DFT results

A neutral tellurium-on-mercury antisite (next to 2 S and 2 Te) in monoclinic Hg<sub>2</sub>Zn<sub>2</sub>STe<sub>3</sub> in Cm (32-atom cell) was studied in optB88-vdW, where its theoretical gap between the highest occupied and lowest unoccupied levels equals 0.000 eV.
Within MACE-MPA-0 (machine-learned potential), Mg6Ni2Ag in C2/m is found to have a cell volume per atom of 18 Å^3/atom.